First-principles data

Within r2SCAN meta-GGA, a neutral O vacancy in cubic SrAlO$_{3}$ (Pm$\bar{3}$m) is found to have an energy of a vacancy of the most electronegative element of -0.26 eV and a change of the net moment by a vacancy of -2.01 μB.